| Formula | Symmetry | Functional | Result |
|---|---|---|---|
| Lu2RuO6 | P-1 | HSE06 | calculated smallest direct band-gap energy Eg,dir 2.14 eV; crystal density 8.18 g cm⁻³ |
| NbScSe4 | #12 | r²SCAN+rVV10 | calculated energy band gap 0.0 eV |
| bismuth cuprate | #139 | HSE06 | magnetic moment 0.0 μ_B/atom |
| Cs2NbCrAs4 | Ccce | r2SCAN | volume 33 Å³ per atom |